{"compound": "NaGeBiTe3 (11-20)", "space_group": "No. 156", "system": "8.6 Å film", "method": "HSE", "E_surf [J m-2]": 0.2}
{"compound": "HgZn4S2Te3 (11-20)", "space_group": "No. 160", "system": "4.1 Å film", "method": "r2SCAN+rVV10", "E_surf [J m-2]": 0.3}
{"compound": "Bi2InS4Cl (0 1 0)", "space_group": "No. 12", "system": "5.8 Å film", "method": "GGA-PBEsol", "E_surf [J m-2]": 0.6}
{"compound": "Sc2Al3Ge2", "space_group": "C2/m", "system": "(100) surface, 4.8 Å film", "method": "MACE-MPA-0 (machine-learned potential)", "E_surf [J m-2]": 1.1}
{"compound": "HfV2WN2 (1 1 0)", "space_group": "No. 99", "system": "6.5 Å film", "method": "GGA-PBEsol", "E_surf [J m-2]": 2.2}
{"compound": "RbMgAgTe2 (1 0 0)", "space_group": "No. 119", "system": "6.7 Å film", "method": "SOGGA", "E_surf [J m-2]": 0.5}
{"compound": "HfNbAu (1 0 0)", "space_group": "No. 129", "system": "3.4 Å film", "method": "SevenNet-0 (machine-learned potential)", "E_surf [J m-2]": 1.8}
{"compound": "La2PtAl6Si4", "space_group": "R-3m", "system": "(10-11) surface, 3.6 Å film", "method": "GGA-PBEsol", "E_surf [J m-2]": 1.3}
{"compound": "Cu2O", "space_group": "P43212", "system": "(101) surface, 7.0 Å film", "method": "r2SCAN+D3(BJ)-ATM", "remark": "doubtful: the cells may differ in a second way, such as a distortion that only some of them made, so their differences needn't come from the stated change", "E_surf [J m-2]": 0.5}
{"compound": "Zr4ZnIn (1 1 0)", "space_group": "No. 12", "system": "3.6 Å film", "method": "HSE", "remark": "doubtful: it includes the strain energy of another functional's geometry", "E_surf [J m-2]": 1.7}
{"compound": "Ti2MoC3 (0 0 1)", "space_group": "No. 62", "system": "4.6 Å film", "method": "r²SCAN", "E_surf [J m-2]": 3.6}
{"compound": "Sc3Rh2 (0001)", "space_group": "No. 164", "system": "11.0 Å film", "method": "LDA", "remark": "doubtful: it includes the strain energy of another functional's geometry", "E_surf [J m-2]": 1.1}
{"compound": "NpSe", "space_group": "Fm-3m", "system": "(110) surface, 8.0 Å film", "method": "GGA-PBEsol", "E_surf [J m-2]": 1.3}
{"compound": "ZrV2Ga4 (1 0 1)", "space_group": "No. 139", "system": "12.0 Å film", "method": "r²SCAN", "E_surf [J m-2]": 1.6}
{"compound": "calcium nitride fluoride (0 0 1)", "space_group": "No. 227", "system": "9.9 Å film", "method": "r²SCAN", "E_surf [J m-2]": 0.7}
{"compound": "Ag2TlAsS4", "space_group": "I222", "system": "(010) surface, 16.9 Å film", "method": "SCAN+rVV10", "remark": "doubtful: it includes the strain energy of another functional's geometry", "E_surf [J m-2]": 0.3}